compound, symmetry, system, functional, remark, result
rutile tin(IV) oxide, -, "(Zn_Sn + Ta_Sn) complex, charge 0, spin 1/2, about Cs symmetry, nucleus: Sn with 6 O at 2.01 to 2.14 Å, 2.14 Å from the atom with the most spin", PBEsol on HSE06 geometries, the isotropic part lacks core polarization, isotropic ¹¹⁹Sn hyperfine coupling constant A_iso 162 MHz; axial component b of the tin-119 hyperfine tensor (A∥ = A_iso + 2b) 3.57 MHz
Mo, Im-3m, "I migration by the interstitial mechanism, under 1 bar of I2, as if the solution stayed dilute and no compound formed", RPBE + harmonic transition-state theory on rescaled r²SCAN geometries and vibrations, "not checked against measurements; the small cell strains the interstitial, raising its energy; the small cell strains the saddle, raising its energy", common logarithm of the permeability coefficient in atoms per metre per second at 100 °C -134.9; common logarithm of the permeability coefficient in atoms per metre per second at 400 °C -67.4; common logarithm of the permeability coefficient in atoms per metre per second at 800 °C -36.0
amorphous InGaZnO4 quenched at 3 K/ps, -, "Zn atom (neighbours O at 1.91, 1.95 and 2.01 Å; nearest metal Zn at 2.84 Å; 1.88 Å from the defect) at an O vacancy with one H 2.8 Å away (charge 0; as H on metal; the missing O was bonded to 1 Ga and 3 Zn; the metals nearest to the vacant site are Zn at 1.9 Å, In at 2.2 Å, Zn at 2.6 Å, Zn at 2.7 Å and Zn at 3.1 Å)", r²SCAN, a learned potential made the glass; it may ionize in a larger cell; this form is never the stable one in HSE06, s-projected atomic spin population (PAW sphere) 0.052 electrons; p spin population ρp inside the atom's PAW sphere 0.041 electrons; local d spin magnetization in the PAW sphere -0.001 electrons
"monoclinic HfO2 (P21/c) alloyed with Y and P at 3.12% and 3.12% of the metal sites, respectively", -, "stress-free, one quasi-random Hf30YPO64 cell", GGA-PBEsol, -, "direction-averaged clamped-strain static permittivity 17.9; lowest principal low-frequency permittivity at constant strain, electronic plus ionic 15.3; intermediate principal component of the static permittivity tensor (clamped) 18.2; largest eigenvalue of the static dielectric tensor at fixed strain 20.0"
clean m-HfO2(001), -, "N atom (bonded to 2 H and N, and to Hf of the surface; donating an H bond to O; one of 2 alike) of intact adsorbed N2H4, coverage 0.95 per nm²", PBEsol ΔSCF on r²SCAN+rVV10 geometries, "its lab check passed, but had no case like this; the surface is metastable, as it has a lower form", "EB(N 1s) (adsorbate-free surface E_vac = 0, calibrated to one experimental line) 406.96 eV"
gaseous Cr(CO)5(OH2), -, name: aquapentacarbonylchromium, PBE0-D3(BJ)//ωB97X-D3(BJ), not checked against measurements, "electron affinity (adiabatic, anion in loosely held pieces) 1.77 eV; anion VDE (anion is a weakly bound complex of fragments) 2.82 eV"
diffusion of the pair of substitutional Cl and a vacancy on Si sites along the coincidence interface of tetragonal WSi2(110) with Ti-terminated TiN(111), -, "matched at 4:9 surface cells, rotated by 0.2°, TiN strained by 1.2% and 0.4%", GGA-PBEsol, the same calculation in r2SCAN missed its lab check; an idealized interface, "energy barrier to migration along [-111] 3.73 eV; migration energy barrier for the in-plane direction perpendicular to [-111] 3.73 eV; migration barrier along the easiest direction, referenced to bulk 2.36 eV; migration barrier in the easiest direction minus the bulk's, plus the segregation energy 0.06 eV"
wurtzite gallium mononitride, -, "(V_N + Mn_Ga) complex, charge +1, spin 2, about Cs symmetry", HSE, -, net spin magnetization summed over all Ga sites 0.14 electrons; net spin magnetization summed over all Mn sites 3.88 electrons; net spin magnetization summed over all N sites -0.02 electrons